DFT results

Crystal	Space group	Case	Functional	Theoretical HOMO-LUMO energy gap ΔE_HL [eV]
In5AlSb6	P-4m2	V_Sb^{×} defect (site 3 of 3), 24 atoms per supercell	DFT-r2SCAN	0.000
In3PAs2	Pm	Ga_In defect (site 4 of 6), on 1 of 12 sublattice sites	PBEsol+D3(BJ)	0.000